We ran r2SCAN meta-GGA on Gd8Al7SbO24 (space group P-1) (remark: the magnetic order is undecided) and found that its largest atomic moment is 6.86 μB, its magnetisation is 0.00 T and its lead of parallel spins over the best other order is -2 meV per magnetic atom.
We ran RPBE on the (0001) Fe6TiGe6 surface (space group P6/mmm) and found that its adsorption energy of H by RPBE is -0.37 eV, its adsorption energy of OH by RPBE is 0.33 eV and its adsorption energy of H less that of OH by RPBE is -0.69 eV.
When Pt6Fe7 (space group R-3m) is calculated with r2SCAN meta-GGA, the shear modulus is 61 GPa and the Young's modulus is 167 GPa.
We ran r2SCAN meta-GGA on CoZrSi (space group Pnma) and found that its energy of the cheapest swap of two unlike atoms is 2.44 eV.
We ran r²SCAN, for its lowest face on YTaN2 (space group Pnma) and found that its surface energy is 1.69 J/m² and its work function is 3.58 eV.
We ran TDDFT on the F centre (PBE0, in an embedded cluster) on K2Rb2OBr2 (space group I4/mmm) and found that its mean energy of the F centre's absorption band by TDDFT is 1.98 eV, its photon energy of the lowest part of the F centre's band by TDDFT is 1.86 eV and its splitting of the F centre's band by TDDFT is 0.37 eV.
We ran the study of adsorption in HSE06+D4 (starting from r²SCAN's structures) on the (001) B19 RhMo surface and found that its adsorption energy of CO by HSE06+D4 is -1.87 eV.
When Pt2Co (space group I4/mmm) is calculated with r2SCAN meta-GGA, the bulk modulus is 239 GPa.
When AgCd2GaSe4 (space group I-42m) is calculated with r²SCAN+rVV10, the bulk modulus is 57 GPa.
When LiIn11(PF6)12 (space group P-3m1) is calculated with HSE06 hybrid DFT, the theoretical band gap is 5.68 eV.
We ran r2SCAN meta-GGA on Co2La3B2N3 (space group I4/mmm) and found that its shear modulus is 74 GPa and its Young's modulus is 193 GPa.
We ran r2SCAN meta-GGA on NdScO3 (space group Pnma) and found that its shear modulus is 88 GPa and its Young's modulus is 227 GPa.